thermal ALD of tungsten films on W(110) from WOF4, with (CH3)2NNH2 as the second reactant, doses: 10 Pa for 2 s then 100 Pa for 10 s, with 5 s purges
functional: a mean-field microkinetic model on optB88-vdW//rev-vdW-DF2 (worse than guessing on published processes)
remark: this model missed its lab check; saturation is unsure, as dense layers rebuild the surface; no growth of W, with solid C favoured; that may be false, as this functional puts deposition too far uphill
net per-cycle W growth at 100 °C: 0.00 atoms/nm²
net per-cycle W growth at 300 °C: 0.00 atoms/nm²